First-principles data

Q: What does r²SCAN give for LuFe3Co2 (P6/mmm)?
A: The net magnetic moment μ is 1.81 μB/atom.

Task: estimate the r2SCAN+rVV10 result for K₄CdP₂ (R3̄m).
Answer: atomic volume 35.4 Å³/atom